Computed values

1. D03 Fe3Ga (space group Fm-3m), Cr substituting for Fe (next to 8 Fe), 1 in 24: PBEsol (remark: doubtful) energy of substitution 0.4 eV
2. GeAs₂Te₄ (space group R3̄m, No. 166), Te-site Br (6-fold site), substituted fraction x = 1/16: vdW-DF (remark: doubtful: it includes the strain energy of another functional's geometry) energy of substitution -0.9 eV
3. Hf₃NbS₈ (space group P3̄m1, No. 164), S-site P (site 3 of 4), substituted fraction x = 1/24: r2SCAN+D3(BJ) energy of substitution 3.1 eV
4. Sc8GeAs5 (space group I-4), Nb substituting for Sc (site 2 of 2), 1 in 16: PET-MAD-S 1.6 (machine-learned potential) energy of substitution 1.4 eV
5. Mn2B (space group I4/mcm), Ag substituting for Mn, 1 in 16: PBEsol (remark: doubtful: the cells may be in different spin or electronic states, so their differences needn't come from the stated change) energy of substitution 3.6 eV
6. NiAs-type TiSe (space group P6₃/mmc, No. 194), Ti-site Ga, substituted fraction x = 1/18: r²SCAN energy of substitution 2.8 eV
7. BaScCuSe₃ (space group P2₁/m, No. 11), Se-site Sb (next to 1 Cu and 2 Sc), substituted fraction x = 1/12: PBEsol energy of substitution 2.7 eV
8. Sr₂Pt₃GaSi₄ (space group C222, No. 21), Si-site Ge (site 1 of 3), substituted fraction x = 1/12: PBEsol energy of substitution 0.4 eV
9. LaCoGa6 (space group P4/mmm), Ge substituting for Ga (next to 2 Co and 3 Ga), 1 in 24: r²SCAN energy of substitution 0.2 eV
10. Mn₂FeTaO₆ (space group R3, No. 146), Mn-site Ag (site 1 of 2), substituted fraction x = 1/8: SOGGA (remark: doubtful: it includes the strain energy of another functional's geometry) energy of substitution 1.9 eV
11. AgBiF₄ (space group I4₁md, No. 109), Bi-site Sn, substituted fraction x = 1/4: MACE-MPA-0 (machine-learned potential) energy of substitution 0.1 eV
12. Ta₂Te₃, Te-site S (site 1 of 3) in a sheet, substituted fraction x = 1/18: r²SCAN energy of substitution -1.1 eV